First-principles data

r2SCAN meta-GGA predicts that CsNi(CN)2Br in I4/mmm has a Br NQCC (absolute value) of 140 MHz and a maximum bromine nuclear quadrupole resonance (NQR) frequency of 70.1 MHz.

r2SCAN+U predicts that AgCuF3 in Pbam has a mean atoms-in-molecules (AIM) charge on Ag of 0.81 e, a mean atoms-in-molecules (AIM) charge on Cu of 1.44 e and a mean atoms-in-molecules (AIM) charge on F of -0.75 e.

r2SCAN meta-GGA gives NaAlTa(PO4)3 in R3c a ⟨V_Bader⟩(Na) of 9.5 Å^3, a ⟨V_Bader⟩(Al) of 3.2 Å^3, a ⟨V_Bader⟩(Ta) of 8.8 Å^3, a ⟨V_Bader⟩(P) of 2.8 Å^3 and a ⟨V_Bader⟩(O) of 16.2 Å^3.

r2SCAN meta-GGA predicts that Sc3Mn2IrGe3 in Amm2 has a stiffness matrix element C44 of 74.6 GPa, a stiffness matrix element C55 of 83.3 GPa and a stiffness matrix element C66 of 77.4 GPa.

r2SCAN+U gives perovskite CeFeO3 a mean atoms-in-molecules (AIM) charge on Ce of 2.14 e, a mean atoms-in-molecules (AIM) charge on Fe of 1.89 e and a mean atoms-in-molecules (AIM) charge on O of -1.34 e.

r2SCAN meta-GGA predicts that ZrNiZnAl in F-43m has an unscreened plasma energy of the conduction electrons of 5.00 eV, a lowest-energy plasmon of 15.80 eV, an interband threshold energy E_ib of 0.69 eV, a solar absorptance of an opaque sample of 48 %, a fraction of daylight transmitted by a 10-nm-thick film of 32 % and a mean imaginary part of the interband dielectric function from 800 to 2500 nm of 13.

r2SCAN meta-GGA predicts that ThAs8O18 in C2/c has a formation energy of -1.62 eV per atom.

r2SCAN meta-GGA predicts that ordered Sr0.5Ca0.5Pd5 in Pmmm has an ε_2^inter(0.5 eV) of 39, an ε_2^inter(0.75 eV) of 38, an ε_2^inter(1 eV) of 44, an ε_2^inter(1.25 eV) of 41, an ε_2^inter(1.5 eV) of 28 and an ε_2^inter(2 eV) of 17.

r2SCAN+rVV10 predicts that silicon monoselenide (SiSe) in C2 has a lightness (L*) of 55, an a* value of 0.00, a CIELAB b* of -1 and a C* of 1.

r2SCAN meta-GGA predicts that ZrSiSb2 in Pm has a solar absorptance of an opaque sample of 44 %, a fraction of daylight transmitted by a 10-nm-thick film of 16 %, a width of the hyperbolic region of 0.00 eV and a mean imaginary part of the interband dielectric function from 800 to 2500 nm of 28.

r2SCAN meta-GGA gives EuCu6P2 in P4/mmm a net magnetic moment μ of 0.75 μ_B/atom.

r2SCAN meta-GGA gives Pd5B in Cm (remark: metallic, and in good metals electrons carry most of the heat) a B/G ratio of 3.61, a longitudinal wave speed c_L of 4.70 km s⁻¹, a transverse speed of sound of 2.11 km s⁻¹, an average sound speed v_avg of 2.38 km s⁻¹, a Debye temperature (Θ_D) of 297 K and an amorphous limit of the lattice thermal conductivity of 0.87 W/mK.

r2SCAN+U predicts that NaLi2PuCl8 in P-1 has a mean atoms-in-molecules (AIM) charge on Na of 0.89 e, a mean atoms-in-molecules (AIM) charge on Li of 0.90 e, a mean atoms-in-molecules (AIM) charge on Pu of 2.31 e and a mean atoms-in-molecules (AIM) charge on Cl of -0.63 e.

r2SCAN meta-GGA predicts that KCr5Se8 in C2/m has a V/N of 21.9 Å^3/atom.

r2SCAN meta-GGA gives Y5Mn2Bi in I4/mcm a net magnetic moment μ of 0.00 μ_B/atom.

r2SCAN+rVV10 shifted to the HSE06 gap predicts that Ag3InTiTe4 in P-43m has a refractive index n (λ → ∞) of 3.06, an ε_inf of 9.37, a n(589 nm) of 4.35, a lowest photon energy with direct absorption coefficient α_dir ≥ 1 μm⁻¹ of 1.90 eV, a theoretical absorption threshold measured from the band-gap energy of 0.05 eV and a lowest photon energy with direct absorption coefficient α_dir ≥ 10 μm⁻¹ of 2.00 eV.

r2SCAN meta-GGA gives Y2IrGe in P21/m a width of the hyperbolic region of 0.00 eV and a mean imaginary part of the interband dielectric function from 800 to 2500 nm of 34.

r2SCAN meta-GGA predicts that V5CoIr4 in P4/mmm has a number of electrons in occupied 3d states per V atom of 3.9, an occupied V 3d band centre relative to E_F of -2.22 eV, a number of electrons in occupied 3d states per Co atom of 7.7, an occupied Co 3d band centre relative to E_F of -2.71 eV, a number of electrons in occupied 5d states per Ir atom of 7.9 and an occupied Ir 5d band centre relative to E_F of -3.63 eV.

r2SCAN shifted to the HSE06 gap gives Cu4MnSi2S7 in C2 a theoretical absorption threshold measured from the band-gap energy of 0.03 eV, a lowest photon energy with direct absorption coefficient α_dir ≥ 10 μm⁻¹ of 3.35 eV, a direct-transition absorption coefficient α(589 nm) of 0.00 per μm and an ideal solar cell efficiency η (thickness L = 0.5 μm, direct absorption) of 7.9 %.

r2SCAN+rVV10 gives RbNa2TaSe4 in I-42m a V/N of 30.9 Å^3/atom.

r2SCAN+rVV10 predicts that ZrSnSeS3 in Pmn21 has a stiffness matrix element C44 of 7.3 GPa, a stiffness matrix element C55 of 8.9 GPa and a stiffness matrix element C66 of 36.5 GPa.

r2SCAN meta-GGA gives Ca3Al2Sn2 in Immm a shear modulus G of 30.2 GPa, an E-modulus of 73.9 GPa, a Poisson coefficient of 0.22, a mass density of 3.47 g/cm3, a bulk modulus of 43.1 GPa and a universal anisotropy of 0.42.

HSE06 hybrid DFT predicts that Rb2LiAlSb2 in Ibam has a theoretical band-gap energy of 1.78 eV.

r2SCAN meta-GGA gives VCoNiGa in I-4m2 an unscreened plasma energy of the conduction electrons of 2.75 eV, an unscreened plasma energy (minimum over polarisation directions) of 2.53 eV, a lowest-energy plasmon of 16.35 eV, a solar absorptance of an opaque sample of 49 %, a fraction of daylight transmitted by a 10-nm-thick film of 14 % and a mean imaginary part of the interband dielectric function from 800 to 2500 nm of 16.